First-principles data

crystal, case, theory, off-center displacement of Ga [angstrom]
cubic AlAs, "Ga-on-Al substitution (Ga_Al), charge state q = 0", DFT (r2SCAN), 0.00